formula; case; functional; remark; result
SiMe3F adsorbed on Si(100)-(2×1), with one OH and one H on each dimer, and every OH on the same side of the row; coverage 0.85 per nm², intact; r²SCAN+rVV10; -; "minimum H-bond length, surface O-H···F (H···acceptor distance) 1.85 Å; largest Δr(Si–F) upon adsorption 0.021 Å"
the reaction CHC(CH)O* → CHC(C)O* + H* on Ru(10-15); -; rev-vdW-DF2; not checked against measurements; energy of reaction with all species adsorbed separately -0.29 eV